Calculated properties

Compound  Symmetry  Functional  Computed band gap [eV]
W2CrMo  P4/mmm, No. 123  rMS-RPBEl  0.0